Simulation summary

| crystal | case | functional | remark | thermochemical threshold energy at 0 K [eV] |
|---|---|---|---|---|
| gas-phase dissociative ionization e⁻ + InH(NEt2) → InH + NEt2⁺ (rearranged) + 2 e⁻ | - | r2SCAN-D4//ωB97X-D3(BJ) | not checked against measurements | 6.34 |
| the gas-phase ion-pair formation e⁻ + YCp → Y⁺ + Cp⁻ + e⁻ | - | r2SCAN-D4//ωB97X-D3(BJ) | not checked against measurements; a ground state's spin is unsure | 8.16 |
| the gas-phase dissociative electron attachment e⁻ + Ir(CO)2 → Ir(CO)⁻ + CO | - | B2GP-PLYP-D3(BJ)//ωB97X-D3(BJ) | not checked against measurements; includes a large, rough spin-orbit shift | 0.61 |
| the gas-phase dissociative ionization e⁻ + IrBr3 → IrBr2 + Br⁺ + 2 e⁻ | - | CCSD(T)//ωB97X-D3(BJ) | not checked against measurements | 13.68 |
| gas-phase dissociative ionization e⁻ + Ir(MeCp)(C2H4) → Ir(C2H4)⁺ + MeCp + 2 e⁻ | - | B2GP-PLYP-D3(BJ)//ωB97X-D3(BJ) | not checked against measurements | 11.79 |
| gas-phase dissociative ionization e⁻ + GaH2Me → GaHMe⁺ + H + 2 e⁻ | - | r2SCAN-D4//ωB97X-D3(BJ) | not checked against measurements | 9.85 |
| the gas-phase ion-pair formation e⁻ + WCl3Br → WCl3⁺ + Br⁻ + e⁻ | - | PBE0-D3(BJ)//ωB97X-D3(BJ) | not checked against measurements; a ground state's spin is unsure | 8.21 |
| the gas-phase dissociative ionization e⁻ + HfCl → Hf⁺ + Cl + 2 e⁻ | - | r2SCAN-D4//ωB97X-D3(BJ) | not checked against measurements; includes a large, rough spin-orbit shift; an atom's spin-orbit lowering may be too small | 11.66 |
| the gas-phase dissociative ionization e⁻ + CN → N⁺ + C + 2 e⁻ | parent molecule: cyano radical | B2GP-PLYP-D3(BJ)//ωB97X-D3(BJ) | not checked against measurements | 21.95 |
| the gas-phase dissociative ionization e⁻ + HfF4(PMe3) → HfF3(PMe3) + F⁺ + 2 e⁻ | - | r2SCAN-D4//ωB97X-D3(BJ) | not checked against measurements | 24.44 |
| gas-phase dissociative electron attachment e⁻ + GaMe3(OH2) → GaMe2(OH2) + CH3⁻ | - | CCSD(T)//ωB97X-D3(BJ) | not checked against measurements | 3.31 |
| reaction SiF<sub>3</sub>(OAc)(g) + e⁻ → SiF<sub>3</sub>(g) + OAc⁻(g) | - | PBE0-D3(BJ)//ωB97X-D3(BJ) | not checked against measurements | 2.05 |
| gas-phase dissociative ionization e⁻ + MoCpCl → MoCp⁺ + Cl + 2 e⁻ | - | CCSD(T)//ωB97X-D3(BJ) | not checked against measurements | 11.17 |
| the gas-phase ion-pair formation e⁻ + PbF4 → PbF3⁺ + F⁻ + e⁻ | - | r2SCAN-D4//ωB97X-D3(BJ) | not checked against measurements | 10.62 |
| gas-phase dissociative electron attachment e⁻ + ZnEt(OEt) → Zn(OEt)⁻ + C2H5 | - | CCSD(T)//ωB97X-D3(BJ) | not checked against measurements | 1.36 |
| gas-phase dissociative electron attachment e⁻ + NEt3 → NEt2⁻ + C2H5 | parent molecule: triethylamine | CCSD(T)//ωB97X-D3(BJ) | not checked against measurements | 2.45 |
| gas-phase dissociative ionization e⁻ + SnMe3(NH2) → SnMe2(NH2) + CH3⁺ + 2 e⁻ | - | B2GP-PLYP-D3(BJ)//ωB97X-D3(BJ) | not checked against measurements | 12.57 |
| gas-phase reaction e + BCl(OH)<sub>2</sub> → B(OH)<sub>2</sub> + Cl⁺ + 2e | - | PBE0-D3(BJ)//ωB97X-D3(BJ) | not checked against measurements | 18.12 |
| the gas-phase dissociative ionization e⁻ + MoCl2(CO) → MoCl2⁺ + CO + 2 e⁻ | - | ωB97M-V//ωB97X-D3(BJ) | not checked against measurements; a ground state's spin is unsure | 9.67 |
| gas-phase dissociative ionization e⁻ + SnMe3(GeH3) → SnMe2(GeH3) + CH3⁺ + 2 e⁻ | - | B2GP-PLYP-D3(BJ)//ωB97X-D3(BJ) | not checked against measurements | 12.62 |
| gas-phase reaction e + N<sub>2</sub>H → N<sub>2</sub> + H⁺ + 2e | parent molecule: diazenyl radical | CCSD(T)//ωB97X-D3(BJ) | not checked against measurements; the neutral has a lower form | 13.20 |
| gas-phase ion-pair formation e⁻ + AlH(nBu) → AlH⁻ + nBu⁺ (rearranged) + e⁻ | - | r2SCAN-D4//ωB97X-D3(BJ) | not checked against measurements | 8.59 |
| the gas-phase dissociative electron attachment e⁻ + Sn(O)H → SnH + O⁻ | - | CCSD(T)//ωB97X-D3(BJ) | not checked against measurements | 2.16 |
| the gas-phase dissociative electron attachment e⁻ + SiH(NHtBu)2 → SiH(NHtBu) + NHtBu⁻ | - | PBE0-D3(BJ)//ωB97X-D3(BJ) | not checked against measurements | 1.92 |